Computed values

DFT (r2SCAN) gives a neutral missing aluminum atom (V_Al) (site 6 of 7) in Al7P6As (R3m) (56 atoms per supercell) a mean outward NN displacement Δr around the defect of 0.067 Å and a maximum atomic displacement in the host lattice of 0.079 Å.
vdW-DF-cx predicts that the (10-10) surface of Mg3N2 (P63/mmc) (6.0 Å film) (remark: doubtful: it includes the strain energy of another functional's geometry) has a surface energy σ of 1.4 J m-2.
DFT (PBEsol) predicts that RuBiO4 (Cmcm) (remark: doubtful) has an enthalpy of formation of -1.2 eV/atom.
DFT (r2SCAN) gives a neutral As vacancy (site 3 of 4) in Al8P3As4Sb (Pm) (64-atom cell, from the pure elements) a formation enthalpy of 4.3 eV.
SevenNet-0 (machine-learned potential) predicts that Ni2Ta2GeSi (Pmc2_1) (remark: without LO-TO splitting) has a highest Γ-point phonon frequency of 355 cm-1.
DFT (r2SCAN) gives the (010) surface of Y2S2Se (Immm) (10.7 Å film) an ionization potential of 6.0 eV.
MGGAC predicts that cadmium carbodiimide (CdCN2) (R-3m) has a calculated widest DOS gap near the Fermi level E_F of 3.100 eV and a calculated energy gap between occupied and unoccupied states of 3.100 eV.
hybrid DFT (HSE06) predicts that the (11-20) face of Zn3Mg2S2Te3 (R3m) (8.4 Å slab) has a calculated smallest direct gap of 2.951 eV.
DFT (r2SCAN) predicts that sulfur-site rhodium (Rh_S) in indium(II) sulfide (InS) (Pnnm) (substitution level 1/16) has an a-axis lattice constant of 4.412 Å, a b-axis length of 10.73 Å, a cell length c of 3.956 Å, a ⟨d_NN⟩ (dopant site, 3-fold coordination) of 2.663 Å and a volume change per atom of -5.798 %.
r²SCAN+rVV10 gives VCrCl4I2 (C2/m) (remark: not the ground state) a conduction-band effective mass of 3.73 m0.
BLYP gives the (100) face of LiKS (P4/nmm) (17.1 Å slab) an E_vac − E_CBM of 1.4 eV.
r²SCAN+D4 predicts that the (11-20) face of LaLuO2 (R-3m) (5.1 Å slab) has a work function Φ of 2.9 eV.
DFT (PBEsol) predicts that the (010) face of Y3C (Immm) (7.4 Å slab) has a surface energy σ of 0.9 J m-2.
HISS gives AlIr2Mo (P4/mmm) a calculated band-gap energy of 0.0 eV.
r²SCAN+D3(BJ) predicts that Li5ZnCu (C2) has an atomic volume of 15 A^3/atom.
r²SCAN+SOC predicts that Y8ZnTe4Se3 (R-3m) has a density of states within about 0.4 eV of the Fermi energy of 0.415 states/eV per atom.
N12 gives Ga3PSb2 (R3) a calculated energy gap between occupied and unoccupied states of 0.000 eV.
MACE-MPA-0 (machine-learned potential) predicts that a neutral nickel-on-scandium antisite (Ni_Sc) in InNiIrSc (F-43m) (32-site supercell, all Δμ = 0 relative to the elemental phases) has a formation enthalpy of 2.4 eV.
MVS gives the (100) face of PtGeS (Pca2_1) (8.8 Å slab) an E_vac − E_CBM of 4.7 eV.
SOGGA predicts that the (100) face of PtWNb6 (I4/mmm) (11.4 Å slab) has a work function Φ of 4.4 eV.
DFT (PBEsol) predicts that Al substituting for Ga in Sc4Pd2CuGa (R-3m) (1 in 4) has a density of states within about 0.4 eV of the Fermi energy of 0.716 states/eV per atom.
r²SCAN+D3(BJ)-ATM predicts that Sn4GeS4Se6 (Cm) has a calculated smallest direct gap of 0.733 eV.
hybrid DFT (HSE06) gives gallium-site zinc (Zn_Ga) (14-fold site) in Ga3RuSc (Pm-3m) (substitution level 1/18) a density of states within about 0.4 eV of the Fermi energy of 0.282 states/eV per atom.
hybrid DFT (HSE06) predicts that Si substituting for Al (site 1 of 2) in Ga3Al2BAs6 (P3m1) (1 in 6) has a calculated widest DOS gap near the Fermi level E_F of 0.793 eV and a calculated energy gap between occupied and unoccupied states of 0.000 eV.
DFT (PBEsol) predicts that a neutral missing indium atom (V_In) in Ga2InTi5 (I4/mcm) (32 atoms per supercell) has a density of states within about 0.4 eV of the Fermi energy of 1.123 states/eV per atom.
vdW-DF2 gives the (11-20) face of NiPdLa2Sb2 (P-6m2) (4.5 Å slab) (remark: doubtful: it includes the strain energy of another functional's geometry) a surface energy σ of 0.7 J m-2.
vdW-DF3-opt1 gives ZnCd2Mg2S3Se2 (Cm) (remark: doubtful: it includes the strain energy of another functional's geometry) an enthalpy of formation of -1.0 eV/atom.
BLYP predicts that the (110) face of PbCO2Cl (C2/m) (16.6 Å slab) (remark: doubtful: it includes the strain energy of another functional's geometry) has a surface energy σ of 0.1 J m-2.
hybrid DFT (HSE06) predicts that zirconium-site iron (Fe_Zr) (12-fold site) in Zr5Te4 (I4/m) (substitution level 1/15) has a density of states within about 0.4 eV of the Fermi energy of 0.447 states/eV per atom, a spin polarization P close to the Fermi level of -2.03 %, a total spin moment per cell of 1.889 μB and a largest local magnetic moment (spin contribution) of 3.092 μB.
hybrid DFT (HSE06) gives CaZnP (C2/m) a calculated smallest direct gap of 1.258 eV and a hole effective mass (harmonic mean over directions) of 0.732 m0.
DFT (LDA) gives the (100) face of Cd5S4Se (I-4) (9.3 Å slab) an E_vac − E_CBM of 4.9 eV.
HISS gives silicon-site gold (Au_Si) in beta-trisilicon tetranitride (P6_3/m) (substitution level 1/18) a calculated widest DOS gap near the Fermi level E_F of 3.220 eV, a calculated energy gap between occupied and unoccupied states of 1.795 eV, a total spin moment per cell of 1 μB and a largest local magnetic moment (spin contribution) of 0.275 μB. When undoped Si3N4 (amorphous) is measured, the band gap is 5.0 eV (approximate value).